formula	case	method	remark	¹⁷O isotropic hfcc [MHz]	smallest-magnitude principal component of the oxygen-17 hyperfine interaction [MHz]	oxygen-17 principal hyperfine parameter A of intermediate magnitude [MHz]	largest-magnitude ¹⁷O A-tensor principal component [MHz]
InGaZnO₄ with an amorphous structure	O atom (neighbours Ga at 1.81 Å (which has 4 O), In at 2.16 Å (6 O), In at 2.26 Å (6 O); 3.22 Å from the defect) at an O vacancy with one H 3.5 Å away (charge 0; as H on metal; the missing O was bonded to 1 In, 1 Ga and 2 Zn; the metals nearest to the vacant site are Zn at 1.6 Å, Ga at 2.1 Å, Zn at 2.2 Å, Zn at 2.2 Å and Zn at 3.6 Å)	HSE06 on r2SCAN geometries	not checked against measurements; a learned potential made the glass; this form is never the stable one in HSE06	-12.8	-2.2	-2.5	-33.7